DFT (r2SCAN) gives the Va(Si)⁰ defect in D88 pentavanadium trisilicide (Si-rich growth conditions) an energy of formation of 3.89 eV.
DFT (r2SCAN) gives a small hole polaron in Ba₂CaPd₃O₆ [Fmmm, #69] an energy gain of the trapped state over the delocalized state of 0.30 eV, a height of the level above the top of the valence band of 0.73 eV and a lattice deformation energy of 0.43 eV.